Calculated properties

Cd4S2SeTe (space group Cm, No. 8), under uniaxial strain of +1.5% in the [010] direction by SevenNet-0 (machine-learned potential) -> E(ε) − E(0) 0.670 meV atom⁻¹, applied uniaxial stress (σ > 0 for tension) 0.483 GPa
Ga3As2Sb (space group I-4m2, No. 119) by PBE+D3 -> atomic volume 25.2 Å3/atom